Calculated properties

| Formula | System | Method | Remark | Quadrupole coupling C_Q of ¹⁷O [MHz] | Field-gradient asymmetry η |
|---|---|---|---|---|---|
| amorphous InGaZnO4 of low density (5.24 g/cm³) | O atom (bonded to 1 In, 1 Ga and 1 Zn; 2.82 Å from the defect) at an O vacancy holding two H (charge +2; as one H on metal and a hydroxyl; the missing O was bonded to 2 Ga and 1 Zn; nearest metals Ga at 1.8 Å, Zn at 2.0 Å, Ga at 2.7 Å, Zn at 3.1 Å and Zn at 3.6 Å) | DFT (r2SCAN) | such values missed their lab check; a learned potential made the glass | 5.66 | 0.15 |